Simulation summary

According to r2SCAN meta-GGA, AgSn2InTe4 in Cmmm has a DOS near EF (about ±0.4 eV) of 0.283 states/eV per atom and an energy relative to the P2/m ordering of -4.519 meV atom⁻¹.